monoclinic CsCrV2O7 (P2/c, monoclinic) by HSE06 hybrid DFT (remark: the magnetic order is undecided) => net moment 0.27 μB/atom
orthorhombic Mn6SiB2 (Immm, orthorhombic) by r2SCAN meta-GGA => net moment 0.00 μB/atom
trigonal Li2SnF6 (P-31m, trigonal) by r2SCAN meta-GGA => net moment 0.00 μB/atom
rhombohedral La2Zn2Cl (R-3m, rhombohedral) by r2SCAN meta-GGA (remark: the magnetic order is undecided) => net moment 0.12 μB/atom
tetragonal CuMg2GaS4 (I-42m, tetragonal) by r2SCAN meta-GGA => net moment 0.00 μB/atom
orthorhombic MnCoCuGe2 (Pmma, orthorhombic) by DFT (PBEsol) => net moment 0.00 μB/atom
orthorhombic Ir4ZnAl3 (Pmmm, orthorhombic) by r2SCAN meta-GGA => net moment 0.00 μB/atom
tetragonal Rb3YF6 (I4/mmm, tetragonal) by r2SCAN meta-GGA => net moment 0.00 μB/atom
fcc Fe by r2SCAN meta-GGA => net moment 2.81 μB/atom; vs observed: Fe (fcc, Fm-3m): saturation moment per atom 2.5 μB (film, metastable fcc, epitaxial, high-spin, lattice constant 3.65 A)
G-phase Nb6Co16Ge7 by r2SCAN meta-GGA => net moment 0.00 μB/atom
tetragonal Fe7Ga (I4/mmm, tetragonal) by r2SCAN meta-GGA => net moment 2.22 μB/atom
monoclinic K2MgSiSe4 (C2, monoclinic) by HSEsol => net moment 0.00 μB/atom
Li4Ge3 (C2/m) by r2SCAN meta-GGA => net moment 0.00 μB/atom
monoclinic LiSr2Bi2O6 (P21, monoclinic) by r2SCAN meta-GGA => net moment 0.00 μB/atom
half-Heusler LiInGe (F-43m) by r2SCAN meta-GGA => net moment 0.00 μB/atom
rhombohedral Sb2TeBr (R-3m, rhombohedral) by r2SCAN+rVV10 => net moment 0.00 μB/atom
tetragonal LiZrGa (P4/nmm, tetragonal) by r2SCAN meta-GGA => net moment 0.00 μB/atom
tetragonal Ba3Nb2O7 (I4/mmm, tetragonal) by r2SCAN meta-GGA => net moment 0.00 μB/atom
tetragonal Ti5Tc4Cu (P4/mmm, tetragonal) by r2SCAN meta-GGA => net moment 0.00 μB/atom
trigonal Sc3Co8Sn (P3m1, trigonal) by r2SCAN meta-GGA => net moment 0.94 μB/atom
hexagonal MnCo5 (P-62m, hexagonal) by r2SCAN meta-GGA => net moment 2.09 μB/atom
AgCuIn2Sn2S8 (Imm2) by r2SCAN meta-GGA => net moment 0.00 μB/atom
monoclinic SrMnF5 (C2/c, monoclinic) by r2SCAN+U => net moment 0.00 μB/atom
orthorhombic Ti2Sn3 (Cmce, orthorhombic) by r2SCAN meta-GGA => net moment 0.00 μB/atom